Calculated properties

Compound; Space group; Case; Method; Conduction-band effective mass [m0]; experiment
hexagonal BN; -; shear strain of +1.8% between the [1-100] and [11-20] directions; DFT (LDA); 0.51; -
monoclinic CdPTe3; No. 12; under biaxial strain of +2.4% in the (001) plane; PBE+D3(BJ); 0.35; -
tetragonal LuPO4; No. 141; with the lattice vectors of LuVO4; DFT-PBEsol; 0.44; -
TaNbV2O10; Pm; -0.5% biaxial strain in the (100) plane; DFT-PBE; 1.37; -
PbMg3S4; R3m; at 3 GPa; BLYP; 0.81; -
33R-SiC; No. 160; -1.5% [11-20] uniaxial strain; DFT-PBEsol; 0.48; unstrained SiC (alpha, wurtzite, P63mc): electron mass 0.6 m_e (300 K)
tetragonal Cs2PbSnI6; No. 123; -; DFT-PBE; 0.15; -
hexagonal SnC; No. 186; -; DFT-PBEsol; 0.09; -